DFT results

With r²SCAN, we obtain for the 193Ir Mössbauer effect in B$_{4}$Ir$_{5}$Ru (C2/m) a mean isomer shift against Ir metal of 0.01 mm/s.